1. AgAuIn2Th2 (P63mc), temperature: 1200: PET-MAD, by classical dynamics at 300 K linear thermal expansion at 300 K in dynamics under a universal potential 9.0 10⁻⁶/K
2. B-type O3Pm2, temperature: 1600: PET-OMat, by classical dynamics at 300 K linear thermal expansion at 300 K in dynamics under a universal potential 12.1 10⁻⁶/K
3. PtSi2Y (Immm), temperature: 1200: PET-MAD, by classical dynamics at 300 K linear thermal expansion at 300 K in dynamics under a universal potential 9.5 10⁻⁶/K
4. B2BeW2 (Immm), temperature: 1600: PET-MAD, by classical dynamics at 300 K linear thermal expansion at 300 K in dynamics under a universal potential 9.0 10⁻⁶/K
5. FeAl3O6 (R3), temperature: 1600: PET-OMat, by classical dynamics at 300 K linear thermal expansion at 300 K in dynamics under a universal potential 10.1 10⁻⁶/K
6. LiGaSnF6 (Pc), temperature: 800: PET-MAD, by classical dynamics at 300 K linear thermal expansion at 300 K in dynamics under a universal potential 24.6 10⁻⁶/K
7. Sc2AlGe2 (P4/mbm), temperature: 1600: PET-MAD, by classical dynamics at 300 K linear thermal expansion at 300 K in dynamics under a universal potential 14.2 10⁻⁶/K